{"compound": "hydroxylated bixbyite In2O3(111) surface with 3.4 bridging OH groups per nm²", "system": "surface In atom (bonded to 5 O, and to O of the adsorbate; 1.2 Å below the adsorbate-free surface's top heavy atom; In-O 2.09 to 2.48 Å, In-adsorbate O 2.12 Å) beside intact adsorbed HCOOH, coverage 0.56 per nm²", "method": "r2SCAN on r2SCAN+rVV10 geometries", "remark": "at best metastable, as a reacted form is lower", "ground-state Bader charge of In [e]": 1.94, "Bader charge of In with the core hole (hole charge included) [e]": 2.37}